compound, case, functional, remark, result
perovskite-type KTaO3 in which niobium replaces 6 of the tantalum atoms in 8 formula units, "one quasi-random cell, stress-free, space group Cm, pseudocubic axes a ≤ b ≤ c, single domain at 0 K and fixed strain", DFT-PBEsol, "the same calculation in r2SCAN+rVV10 missed its lab check; functionals disagree over twofold along one direction; the cell is polar, so this may be a frozen ferroelectric's response; one mode may be slightly unstable; the soft mode is very sensitive to the pseudopotentials", avg. static dielectric constant κ 69.7; static dielectric constant along a 76.0; static dielectric constant along b 76.0; zero-frequency relative permittivity for E ∥ c 57.2
monoclinic (P21/c) Hf0.5Zr0.5O2 with Ba on 3.12% of the cation sites and W on 3.12% of the cation sites, "stress-free, one quasi-random Hf15Zr15BaWO64 cell", r2SCAN+rVV10, -, "average clamped static dielectric constant 20.0; lowest principal static dielectric constant at constant strain 16.2; intermediate principal static dielectric constant (strain-clamped) 21.0; ε_max^S (static, largest principal value) 22.7"
Bi/Sc co-doped BaTiO3 perovskite (4 Bi replacing Ba and 4 Sc replacing Ti per 8 f.u.), "one quasi-random cell, stress-free, space group Cc, pseudocubic axes a ≤ b ≤ c, single domain at 0 K and fixed strain", DFT-PBEsol, "the same calculation in r2SCAN+rVV10 missed its lab check; the cell is polar, so this may be a frozen ferroelectric's response", avg. static dielectric constant κ 41.2; static dielectric constant along a 50.1; static dielectric constant along b 50.1; zero-frequency relative permittivity for E ∥ c 23.4
monoclinic (P21/c) HfO2 with La on 6.25% of the cation sites and H on 3.12% of the anion sites, "stress-free, one quasi-random Hf30La2O62H2 cell", DFT-r2SCAN, -, "average clamped static dielectric constant 18.4; lowest principal static dielectric constant at constant strain 15.4; intermediate principal static dielectric constant (strain-clamped) 19.3; ε_max^S (static, largest principal value) 20.6"
polar orthorhombic (Pca21) HfO2 with Ca on 3.12% of the cation sites and W on 3.12% of the cation sites, "stress-free, one quasi-random Hf30CaWO64 cell", DFT-PBEsol, -, "average clamped static dielectric constant 23.1; static dielectric constant along the long a axis at fixed strain 20.7; ε22(0), electronic plus ionic, at fixed strain 25.4; polar-axis (c) static dielectric constant, strain-clamped 23.3"
N-doped monoclinic Hf0.5Zr0.5O2 (P21/c) with N on 3.12% of anion sites and charge-compensating vacancies on 1.56% of O sites, "clamped to the polar phase's (111) plane at -2% biaxial strain, in its own lowest orientation, one quasi-random Hf16Zr16O61N2 cell", DFT-PBEsol, not checked against measurements; the monoclinic phase is strongly distorted, "average clamped static dielectric constant 22.0; low-frequency clamped dielectric constant normal to the film, long axis at about 55° and twofold axis at about 55° to the normal, normal within its acute angle 21.1; mean optical dielectric constant 5.21; lowest principal static dielectric constant at constant strain 17.2; intermediate principal static dielectric constant (strain-clamped) 21.8; ε_max^S (static, largest principal value) 26.8"
perovskite-type PbTiO3 in which zirconium replaces 4 of the titanium atoms in 8 formula units, "one quasi-random cell, stress-free, space group Cc, pseudocubic axes a ≤ b ≤ c, single domain at 0 K and fixed strain", r2SCAN+rVV10 with PBEsol's Born charges and ε∞, "this method missed its lab check; a very soft mode makes the permittivity uncertain along one axis; the cell is polar, so this may be a frozen ferroelectric's response", avg. static dielectric constant κ 121; static dielectric constant along a 204; static dielectric constant along b 79.4; zero-frequency relative permittivity for E ∥ c 79.4
perovskite (BaZrO3)_8 cell with Bi occupying 1 and Na occupying 1 of the Ba positions, "lowest arrangement found, stress-free, space group Pm, pseudocubic axes a ≤ b ≤ c, single domain at 0 K and fixed strain", DFT-PBEsol, "the same calculation in r2SCAN+rVV10 missed its lab check; a very soft mode makes the permittivity uncertain along one axis; the cell is polar, so this may be a frozen ferroelectric's response; its force constants are noisier than usual", avg. static dielectric constant κ 51.8; static dielectric constant along a 46.8; static dielectric constant along b 59.5; zero-frequency relative permittivity for E ∥ c 49.1
Hf0.25Zr0.75O2 (polar orthorhombic Pca2₁) doped with Ba on 3.12% of the cation sublattice and charge-balanced by vacancies on 1.56% of O sites, "stress-free, one quasi-random Zr24Hf7BaO63 cell", DFT-HSE06, -, "average clamped static dielectric constant 24.3; static dielectric constant along the long a axis at fixed strain 21.1; ε22(0), electronic plus ionic, at fixed strain 25.6; polar-axis (c) static dielectric constant, strain-clamped 26.3"
Ruddlesden-Popper Sr5Ti4O13 with 4 Sr replaced by Ca per 2 formula units, "lowest arrangement found, stress-free, space group C2221, the ideal Ruddlesden-Popper cell's axes a ≤ b, single domain at 0 K and fixed strain", DFT (LDA), the same calculation in r2SCAN+rVV10 missed its lab check; functionals disagree over twofold along one direction, avg. static dielectric constant κ 135; static dielectric constant along a 179; static dielectric constant along b 179; zero-frequency relative permittivity for E ∥ c 45.4
"m-phase ZrO2 (P21/c), Sr dopant at 3.12% of cation sites, O vacancies at 1.56% (charge-compensating) and 1.56% (uncompensated) of O sites", "stress-free, one quasi-random Zr31SrO62 cell", DFT-r2SCAN, not checked against measurements, "average clamped static dielectric constant 20.3; mean optical dielectric constant 5.02; lowest principal static dielectric constant at constant strain 16.7; intermediate principal static dielectric constant (strain-clamped) 21.4; ε_max^S (static, largest principal value) 22.9"
tetragonal (P42/nmc) Hf0.5Zr0.5O2 with Ba on 6.25% of the cation sites and compensating vacancies on 3.12% of the O sites, "clamped to the polar phase's (001) plane at 0% biaxial strain, in its own lowest orientation, one quasi-random Hf15Zr15Ba2O62 cell", DFT (LDA), "the same calculation in r2SCAN+rVV10 missed its lab check; the tetragonal cell is distorted, and is tetragonal only on average", "average clamped static dielectric constant 27.1; static permittivity normal to the film at fixed strain, with its fourfold axis in the film's plane 30.2; lowest principal static dielectric constant at constant strain 24.0; intermediate principal static dielectric constant (strain-clamped) 27.3; ε_max^S (static, largest principal value) 30.2"
anatase TiO2 co-doped with 1 La substituting for Ti and 1 interstitial Li per 16 formula units, "lowest arrangement found, stress-free, space group P1, the ideal anatase cell's axes a ≤ b, single domain at 0 K and fixed strain", DFT-PBEsol, "the same calculation in r2SCAN+rVV10 missed its lab check; the cell is polar, so this may be a frozen ferroelectric's response", avg. static dielectric constant κ 43.8; static dielectric constant along a 48.9; static dielectric constant along b 55.7; zero-frequency relative permittivity for E ∥ c 26.9
polar orthorhombic (Pca21) HfO2 with Al on 9.38% of the cation sites and V on 9.38% of the cation sites, "stress-free, one quasi-random Hf26Al3V3O64 cell", r2SCAN+rVV10, linear only in small fields, "average clamped static dielectric constant 35.9; static dielectric constant along the long a axis at fixed strain 38.3; ε22(0), electronic plus ionic, at fixed strain 29.3; polar-axis (c) static dielectric constant, strain-clamped 40.2"